Simulation summary

rhombohedral Al₂C₃TaTi₄ [R3m, no. 160], boron-on-carbon substitution (site 3 of 3), 1 out of 12 | HSE06 (remark: doubtful: it includes the strain energy of another functional's geometry) | energy of substitution: 1.48 eV
tetragonal Nb₄O₅ [P4₂/nmc, no. 137], iron-on-niobium substitution, 1 out of 16 | r2SCAN+rVV10 (remark: doubtful: the cells may be in different spin or electronic states, so their differences needn't come from the stated change) | energy of substitution: 2.47 eV
C15 Al₂Yb, silicon-on-aluminum substitution, 1 out of 16 | BEEF-vdW (remark: doubtful: it includes the strain energy of another functional's geometry) | energy of substitution: -0.08 eV
tetragonal H₆Mg₂Sr [P4/mmm, no. 123], gold-on-magnesium substitution, 1 out of 8 | r2SCAN | energy of substitution: 2.95 eV
wurtzite InN, tungsten-on-indium substitution, 1 out of 18 | WC (remark: doubtful: it includes the strain energy of another functional's geometry) | energy of substitution: 0.32 eV
orthorhombic As₂Ga₄NP [Pmm2, no. 25], carbon-on-nitrogen substitution, 1 out of 4 | SevenNet-l3i5 (machine-learned potential) | energy of substitution: 0.92 eV
rhombohedral C₃N₆Sc₂ [R-3c, no. 167], gallium-on-carbon substitution, 1 out of 12 | SevenNet-l3i5+D3(BJ) (machine-learned potential) | energy of substitution: 2.53 eV
tetragonal AsIn₄P₂Sb [I-42m, no. 121], silicon-on-arsenic substitution, 1 out of 4 | revTPSS (remark: doubtful: it includes the strain energy of another functional's geometry) | energy of substitution: 1.40 eV